amorphous InGaZnO4 (cooled at 270 K/ps), O atom (bonded to 1 In, 1 Ga and 1 Zn; 4.00 Å from the defect) at interstitial H (charge +1; as a hydroxyl; nearest metals Ga at 2.3 Å, Zn at 2.5 Å, Zn at 2.7 Å, In at 2.8 Å and In at 3.5 Å) / DFT-r2SCAN (remark: such values missed their lab check; a learned potential made the glass; includes a lasting rearrangement of the glass) / quadrupole coupling C_Q of ¹⁷O: 5.95 MHz / field-gradient asymmetry η: 0.34